Calculated properties

r2SCAN+rVV10 predicts that Mn5CP2 (Pmna) has a mass density of 5.62 g/cm^3, an energy relative to competing phases of 172 meV per atom, a cohesive energy (E_coh) of 4.30 eV per atom and a density of states at the Fermi energy of 0.28 per eV per atom. r2SCAN+U gives MgNiO(BO3) (#14) a site magnetic moment (max.) of 1.07 Bohr magnetons, a magnetic polarization J of 0.00 T and an E(lowest non-FM order) − E(FM) of -5 meV per magnetic atom. r2SCAN gives Sc2FeCoRu2Sb2 (P-4m2) a bulk modulus of 164 GPa. r2SCAN predicts that Tb4Fe2Ni2C4H (#131) (remark: 4f moments left out) has a magnetic moment per atom of 0.08 μB/atom.